{"compound": "TaNbCo(110) surface", "space_group": "Fmmm", "system": "4.3-Å-thick slab", "method": "HSE12", "remark": "doubtful: it includes the strain energy of another functional's geometry", "surface energy [J/m2]": 2.89}
{"compound": "PdAg3(100) surface", "space_group": "Pmmn", "system": "4.7-Å-thick slab", "method": "r2SCAN", "surface energy [J/m2]": 1.05}
{"compound": "Y2Mg3Ge2", "space_group": "P-1", "method": "PBEsol", "volume [Å³/atom]": 22.1}
{"compound": "Pt4Ag", "space_group": "R-3m", "system": "v_Pt⁰ (next to 12 Pt), supercell size: 35 atoms", "method": "PBEsol", "density of states within about 0.4 eV of the Fermi level [states/eV per atom]": 1.127}